First-principles data

P_b-type Ge dangling bond (•Ge≡Ge3) near the interface between Ge(001) and nitrided GeO2, distance from interface 1 into the Ge: 0.9 Å; HISS (remark: one site in one model; shallow levels aren't counted); equilibrium trap charge state with E_F at E_v of Ge 0.00 e; q at E_F = E_CBM of Ge -1 e